According to r²SCAN+rVV10, GeO3Sn (space group #148) (remark: doubtful: differences from other cells or methods may come from unequal k-meshes, smearings or other settings) has a direction-averaged hole mass mh (harmonic mean) of 0.497 mₑ.

At the AM05+U level, La substituting for Sr (La_Sr) (site 1 of 2) in BrClCuO2Sr2 (space group #107) (1 of 10 replaced) shows a N(E) within ~0.4 eV of EF of 0.099 states/eV per atom.

At the SOGGA11-X level, Ni substituting for Tl (Ni_Tl) (site 1 of 2) in Cl6RbScTl2 (space group #146) (1 of 6 replaced) shows a calculated energy gap between occupied and unoccupied states of 5.149 eV, a M_tot per cell of 1 Bohr magnetons and a maximum atom-resolved spin moment of 0.966 Bohr magnetons.

According to PBEsol, the (0001) surface plane of Se4V3 (space group #176) (d_slab = 6.6 Å) has a surface formation energy of 0.97 J/m^2.

According to r2SCAN, AgCaGe2 (space group #62) has an a of 6.962 Å, a length of lattice vector b of 4.382 Å and a c of 11.20 Å.

At the r²SCAN+SOC level, neutral Nb on the Ta site (Nb_Ta) in Co2NbRu4Ta (space group #123) (32-atom cell, chemical potentials of the pure elements) (remark: doubtful: it includes the strain energy of another functional's geometry) shows an E_form of 0.23 eV.

According to PBEsol, the (110) surface of IrCoPtAl (space group P4mm) (7.8 Å film) has a N(E) within ~0.2 eV of EF of 0.965 states/eV per atom, a spin polarisation of the electronic states near the Fermi level of -45.40 % and a maximum atom-resolved spin moment of 1.985 Bohr magnetons.

At the HSE12s level, the (11-20) surface of SrMg2P2 (space group P-3m1) (6.4 Å film) shows a calculated VBM–CBM gap of 1.49 eV.

According to r²SCAN+D3(BJ), a neutral Li-on-Br antisite in Li2PdBr6 (space group P-31m) (27-atom cell) has an average displacement of first-nearest-neighbor atoms away from the defect site of 0.011 Å and a max. displacement of host atoms of 0.563 Å.

According to BEEF-vdW, the (110) surface plane of Ga2PdRu (space group #225) (d_slab = 8.5 Å) (remark: doubtful: it includes the strain energy of another functional's geometry) has a surface formation energy of 1.07 J/m^2.

According to HISS, the (11-20) surface plane of AlInSe2 (space group #160) (d_slab = 3.7 Å) has an ionization potential (IP) of 6.26 eV.

According to SevenNet-0 (machine-learned potential), V substituting for Zr (8-fold site) in Zr5Ga3 (space group P63/mcm) (1 in 20) has a substitution energy of 0.69 eV.

According to PBEsol, Co4Fe2Ni2Pt (space group #12) has a N(E) within ~0.4 eV of EF of 1.103 states/eV per atom, a spin polarisation of the electronic states near the Fermi level of -49.02 %, a maximum atom-resolved spin moment of 2.642 Bohr magnetons and a mixing enthalpy with respect to C2/m Fe2PtNi6 and C2/m Fe2PtCo6 of 5.928 meV/atom.

At the LDA level, Re on a lattice site (Re_Si) in elemental silicon (1 of 32 replaced) (remark: doubtful) shows a M_tot per cell of 0.308 Bohr magnetons and a maximum atom-resolved spin moment of 0.164 Bohr magnetons.

According to LDA, the (100) surface plane of GaNiRuV (space group #119) (d_slab = 7.6 Å) (remark: doubtful: it includes the strain energy of another functional's geometry) has a surface formation energy of 2.71 J/m^2.

According to r2SCAN, As substituting for Ag (As_Ag) in L12 AgPt3 (space group #221) (1 of 8 replaced) has an a of 3.967 Å, a mean dopant-site bond length (CN = 12) of 2.789 Å and a lattice volume change on a per-atom basis of -0.026 %.

According to HSE06+D3(BJ), neutral Ti on the Mo site (Ti_Mo) in Mo2S8TiW (space group #44) (24 atoms/cell) has a N(E) within ~0.4 eV of EF of 0.345 states/eV per atom.

According to BEEF-vdW, CrCuF4Mn2O4 (space group #71) has a N(E) within ~0.4 eV of EF of 0.453 states/eV per atom, a spin polarisation of the electronic states near the Fermi level of 49.09 % and a maximum atom-resolved spin moment of 3.618 Bohr magnetons.

According to PET-OMat-S+D3(BJ) (machine-learned potential), a sheet of Pt3SeS5 (space group Cm) (1 layer) has a formation enthalpy of -0.33 eV/atom.

At the PBEsol level, Co2NbV (space group #123) shows a softest optical mode frequency at q = 0 (negative if unstable) of 135.2 cm-1.

According to PBEsol, the (010) surface plane of HgSeTeZn (space group #31) (d_slab = 8.7 Å) has a calculated VBM–CBM gap of 0.96 eV.

According to r2SCAN, the (100) surface plane of LaNRh2Si2 (space group #139) (d_slab = 8.0 Å) has a N(E) within ~0.2 eV of EF of 0.400 states/eV per atom.

At the PBEsol level, Ga substituting for Zn (Ga_Zn) in Pt6ScZn (space group #123) (1 of 4 replaced) shows a N(E) within ~0.4 eV of EF of 0.629 states/eV per atom.

According to vdW-DF-cx, Au substituting for In (Au_In) in delafossite silver indium oxide (space group #166) (1 of 7 replaced) (remark: doubtful: it includes the strain energy of another functional's geometry) has a substitution energy of 5.05 eV.

According to mBEEF, the (001) surface plane of cadmium metagermanate (space group #15) (d_slab = 10.5 Å) has an ionization potential (IP) of 6.91 eV.

At the r2SCAN level, the (001) surface plane of Ca3Sr7 (space group #2) (d_slab = 10.2 Å) shows a calculated VBM–CBM gap of 0.00 eV.

According to TASK, AsBr2IZn3 (space group #6) has a calculated max. energy gap near EF of 2.879 eV and a calculated energy gap between occupied and unoccupied states of 2.879 eV.

At the HSE06 level, Cu substituting for Zn (Cu_Zn) in paraelectric alpha-dipotassium tetrabromozincate (12.5% Cu doping) shows an a of 7.463 Å, a length of lattice vector b of 7.561 Å, a c of 9.164 Å, a mean dopant-site bond length (CN = 4) of 2.401 Å and a lattice volume change on a per-atom basis of -0.364 %.

According to OFR2, Hf4MoSi4W (space group #83) has a N(E) within ~0.4 eV of EF of 0.340 states/eV per atom.

According to BEEF-vdW, Au8Ge (space group I4/mmm) has a N(E) within ~0.4 eV of EF of 0.330 states/eV per atom.

According to MACE-MPA-0 (machine-learned potential), AlRu4Ta3 (space group #166) has an elastic stiffness constant C44 of 56.32 GPa, a ν (Hill average) of 0.385, a polycrystalline longitudinal sound velocity of 5.043 km/s, a shear sound speed (polycrystalline) of 2.183 km/s and an elastic-constant Debye temperature TD of 296.1 K.

According to SevenNet-l3i5 (machine-learned potential), the (010) surface plane of GeSi3W2 (space group #71) (d_slab = 7.9 Å) has a surface formation energy of 1.50 J/m^2.